Calculated properties

Q: What does r2SCAN ΔSCF on r2SCAN+rVV10 geometries give for a surface Ru atom (bonded to 9 Ru, and to C and Ru of the adsorbate; 0.1 Å above the adsorbate-free surface's top heavy atom; one of 2 alike) beside intact adsorbed (2,4-dimethylpentadienyl)(ethylcyclopentadienyl)ruthenium on adsorbate-free Ru(0001) (surface coverage 0.99 nm⁻²) (remark: its lab check passed, but had no case like this; partly dissociated, with a bond stretched by over 18%)?
A: The Ru 3d5/2 BE (vs. EF, one-point calibration to experiment) is 279.78 eV, the Ru 3d5/2 relative binding energy (substrate line set to zero) is -0.21 eV, the Ru 3d5/2 CLS in the initial-state approximation, relative to the substrate peak is -0.22 eV and the core-hole screening contribution to the Ru 3d5/2 BE shift relative to the substrate signal is 0.01 eV.